DFT results

HfTiAg2Ge4 (P4mm) by DFT-r2SCAN → absorption cross section per particle volume (C<sub>abs</sub>/V) for a small sphere immersed in water, 400 to 700 nm 13 μm²/μm³, absorption cross section per particle volume (C<sub>abs</sub>/V) for a small sphere immersed in water, 700 to 1350 nm 3.8 μm²/μm³
Al4 Rh5 Ti1 (P4/mmm, #123) by DFT-r2SCAN → absorption cross section per particle volume (C<sub>abs</sub>/V) for a small sphere immersed in water, 400 to 700 nm 16 μm²/μm³, absorption cross section per particle volume (C<sub>abs</sub>/V) for a small sphere immersed in water, 700 to 1350 nm 5.3 μm²/μm³
Cu2 La2 Pd5 (P4/mmm, #123) by DFT-r2SCAN → absorption cross section per particle volume (C<sub>abs</sub>/V) for a small sphere immersed in water, 400 to 700 nm 14 μm²/μm³, absorption cross section per particle volume (C<sub>abs</sub>/V) for a small sphere immersed in water, 700 to 1350 nm 6.0 μm²/μm³
Ge4 Ir1 La2 Rh3 (P-4m2, #115) by DFT-r2SCAN → absorption cross section per particle volume (C<sub>abs</sub>/V) for a small sphere immersed in water, 400 to 700 nm 19 μm²/μm³, absorption cross section per particle volume (C<sub>abs</sub>/V) for a small sphere immersed in water, 700 to 1350 nm 6.3 μm²/μm³
Sc3CSe2 (Immm) by DFT-r2SCAN → absorption cross section per particle volume (C<sub>abs</sub>/V) for a small sphere immersed in water, 400 to 700 nm 9.2 μm²/μm³, absorption cross section per particle volume (C<sub>abs</sub>/V) for a small sphere immersed in water, 700 to 1350 nm 10 μm²/μm³
Bi2 Co1 La5 (Pbam, #55) by r²SCAN+rVV10 → absorption cross section per particle volume (C<sub>abs</sub>/V) for a small sphere immersed in water, 400 to 700 nm 15 μm²/μm³, absorption cross section per particle volume (C<sub>abs</sub>/V) for a small sphere immersed in water, 700 to 1350 nm 7.5 μm²/μm³
Au1 Bi8 Pt2 (C2/m, #12) by r²SCAN+rVV10 → absorption cross section per particle volume (C<sub>abs</sub>/V) for a small sphere immersed in water, 400 to 700 nm 13 μm²/μm³, absorption cross section per particle volume (C<sub>abs</sub>/V) for a small sphere immersed in water, 700 to 1350 nm 2.7 μm²/μm³
Ti3 W1 (Fm-3m, #225) by DFT-r2SCAN → absorption cross section per particle volume (C<sub>abs</sub>/V) for a small sphere immersed in water, 400 to 700 nm 14 μm²/μm³, absorption cross section per particle volume (C<sub>abs</sub>/V) for a small sphere immersed in water, 700 to 1350 nm 6.0 μm²/μm³